Computed values

We ran HSE06 on r2SCAN+rVV10 geometries on polar o-HfO$_2$ (Pca21) with 12.5% La on the cation sublattice in adjacent-site clusters and 3.12% compensating vacancies on the O sublattice (tetragonal-phase-mediated homogeneous ferroelectric switching, Hf$_{28}$La$_4$O$_{62}$ supercell, zero external stress) (remark: not checked against measurements; the polar phase is strongly distorted) and found that its energy barrier for polarization reversal is 14.9 meV per formula unit.

When the gas-phase ligand exchange Ta(CH3)3Cl2 + AlCl3 → Ta(CH3)2Cl3 + Al(CH3)Cl2 is calculated with ωB97X-D3(BJ), the Ta–Cl internuclear separation for the new bond in the first-listed product is 2.32 Å, the Mayer bond order of the new Ta-Cl bond in the first product is 1.13, the q$_{Hirshfeld}$(Ta) in product 1 is 0.65 e, the interatomic distance R(Al-C) of the newly created bond in the second product is 1.93 Å, the MBO(Al–C) for the new bond in the second product is 1.13 and the net charge on Al in the second product from Hirshfeld population analysis is 0.56 e.

When the tantalum-hydrogen pair ($\mathrm{Ta_{Hf}}$–$\mathrm{H_{i}}$) in ordered Hf$_{0.5}$Zr$_{0.5}$O$_2$ in No. 7 (polar orthorhombic phase, Hf and Zr in alternate (001) planes, charge +1, spin 1/2, about C1 symmetry, nucleus: O with 1 Ta at 2.08 Å, 2 Zr at 2.13 to 2.26 Å and 1 Hf at 2.30 Å, 2.08 Å from the atom with the most spin) is calculated with hybrid DFT (HSE06) (remark: this charge is never the stable one), the ¹⁷O principal hyperfine coupling constant (smallest in magnitude) is -2.63 MHz, the ¹⁷O A-tensor eigenvalue of intermediate magnitude is 4.06 MHz, the ¹⁷O principal hyperfine coupling constant (largest in magnitude) is 5.62 MHz and the core-polarization contribution to the ¹⁷O isotropic hyperfine coupling constant is 0.16 MHz.

We ran DFT (r2SCAN) on an O atom (neighbours Ga at 1.84 Å (which has 3 O), Zn at 1.99 Å (4 O), In at 2.04 Å (4 O); 3.5 Å from the defect) at an O vacancy holding one H (charge 0; as H on metal; the missing O was bonded to 2 In, 1 Ga and 1 Zn; nearest metals Zn at 1.7 Å, Ga at 1.9 Å, In at 2.3 Å, In at 2.6 Å and In at 3.9 Å) in low-density non-crystalline InGaZnO$_4$ (mass density 5.24 g/cm³) (remark: a learned potential made the glass; this form is never the stable one in HSE06) and found that its s-projected atomic spin population (PAW sphere) is 0.008 electrons and its l = 1 projected spin population in the atom's PAW augmentation sphere is 0.059 electrons.

We ran hybrid DFT (HSE06) on aluminum-site cobalt in sapphire (Al$_2$O$_3$) (spin magnetic moments of 2 and 3 μB in charge states 0 and -1, respectively, metastable in charge state 0) (remark: a lower electronic state was found; such barriers missed their lab check, and real ones can be far lower) and found that its hole capture barrier from Marcus theory (initial charge state -1) is 0.28 eV.

When the reaction O-H* + O-Ga(NMe2)2* → (O)2Ga(NMe2)* + HNMe2 (later ligand exchange; following O-H* + Ga(NMe2)3 → O-Ga(NMe2)2* + HNMe2; the grafted Ga is bonded to one O and one OH of the surface) on OH-terminated amorphous SiO$_2$ (4.1 OH nm⁻²) (computational cell spanning 1.45 nm^2) is calculated with r2SCAN+rVV10 (remark: this method missed its lab check on barriers; one patch of a glass that a learned potential made; the path ends above the lowest product, and the step's own rise may be far lower; the starting surface has a lower form), the effective barrier with desorption included (largest climb from any state to a later one along the reaction path) is 2.44 eV.

We ran RPBE on rescaled r2SCAN geometries on Br bound to the Si vacancy in orthorhombic IrSi in No. 62 (6 Ir and 4 Si around the Br atom, energy to form the vacancy counted, Br$_2$ gas as the Br source, removed Si placed in a pure Si reservoir) (remark: not checked against measurements) and found that its solution energy E$_{sol}$ excluding zero-point energy is 4.19 eV and its solution energy E$_{sol}$ with r²SCAN ZPE is 4.21 eV.

When an O atom (bonded to 1 Ga and 2 Zn at 1.81 to 1.90 Å) (the lower in coupling of 2 such) in amorphous Ga-Zn oxide (Ga:Zn = 1:2) (defect-free, quenched sample 7) is calculated with r2SCAN with semicore states (remark: such values missed their lab check; a learned potential made the glass), the C_Q(¹⁷O) is 4.89 MHz.

We ran DFT (r2SCAN) on the silicon-vacancy pair ($\mathrm{Si_{Hf}}$–$\mathrm{Va_{O}}$) in m-HfO$_2$ (O site, CN = 3 (Hf), d$_{avg}$ = 2.08 Å, M = 0 μB (q = 0), 1 μB (q = -1)) (remark: such energies were too low in their lab check) and found that its vertical photoionization energy for electron emission from charge state -1 is 1.99 eV.

We ran DFT (PBEsol) on randomly distributed Zr_Al substitutional defects in cubic AlRu in No. 221 (concentration 24% on the aluminum sublattice, 11.8 per 100 sites overall) and found that its root-mean-square displacement of atoms from their ideal lattice positions is 0.08 Å and its greatest principal strain in any simulation cell with respect to the perfect crystal of equal volume, uncertain by ≤2 points is 0.1 %.

When molybdenum-site scandium in 2H-MoTe$_2$ in No. 194 (Δμ$_i$ = 0 for all elements, relative to the elemental phases) is calculated with hybrid DFT (HSE06) (remark: a hybrid suits this metal reservoir poorly; not checked against measurements), the formation energy with the Fermi level at midgap is -0.99 eV, the energetically most favorable charge state, Fermi level halfway between VBM and CBM is -1 e, the formation energy E$_f$ of the defect with charge 0 for a Fermi level at the top of the valence band is -0.79 eV, the formation energy E$_f$ of the defect with charge -1 for a Fermi level at the top of the valence band is -0.38 eV, the formation energy E$_f$ of the defect with charge -2 for a Fermi level at the top of the valence band is 0.39 eV and the formation energy E$_f$ of the defect with charge -3 for a Fermi level at the top of the valence band is 1.60 eV.

When a C atom (bonded to 2 H and O, and to Ti of the surface) of intact adsorbed HCHO on clean (100) surface of TiN (areal coverage of 0.86 per square nanometer) is calculated with PBEsol ΔSCF on r2SCAN+rVV10 geometries (remark: its lab check passed, but had no case like this), the C 1s core-level binding energy relative to E$_F$ (calibrated against one experimental peak) is 284.41 eV.

When COOH adsorbed on Ru(0001) precovered with 1.3 cod per nm² (1.59 nm² cell, cod: 1,5-cyclooctadiene) is calculated with optB88-vdW//rev-vdW-DF2 (remark: the same calculation in rev-vdW-DF2 missed its lab check on clean surfaces), the E$_{form}$ (ref. H$_2$O(g), CH$_4$(g), H$_2$(g)) is 0.81 eV.

When SiH2I2 adsorbed on Ge(100)-(2×1), with one OH and one H on each dimer, and every OH on the same side of the row (coverage 0.78 per nm², reacted: split into SiO2H3I (with H2O2 from the surface, unbound), H (on Ge) and I (on Ge), 1 Si-H and 1 I-Si bonds opened) is calculated with r2SCAN+rVV10 (remark: not checked against measurements; other products may be lower), the adsorption energy of the reacted state relative to the gas-phase molecule (negative if exothermic) is -2.78 eV.

We ran ωB97M-V//r2SCAN+rVV10 on the ligand transfer O* + TaF5 → O-TaF4* + F*, which hands F to a top In atom (originally bonded to 5 O) on clean In$_2$O$_3$(111) slab with the bixbyite structure (in-plane supercell area: 1.78 nm2) (remark: not checked against measurements; a higher saddle may lie on the way; the barrier may be largely the molecule's release from another site; the ligand ends on another atom) and found that its intrinsic barrier from the adsorbed state is 1.23 eV, its apparent activation barrier relative to the separated reactants is -1.75 eV, its E$_a$,rev is 0.59 eV and its largest cumulative energy rise between any state and a later one on the reaction pathway is 1.23 eV.

When F interstitial in amorphous In-Ga-Zn-O (In:Ga:Zn = 2:2:1) (site where it relaxes to a fluoride ion in the -1 charge state, d(F–Zn) = 2.00 Å, d(F–In) = 2.23, 2.30 Å, E$_F$ = E$_C$, μ_F = ½E(F$_2$)) is calculated with HISS (remark: a learned potential made the glass; not checked against measurements; one site in one model), the charged-state formation energy (q = -1) is -4.60 eV.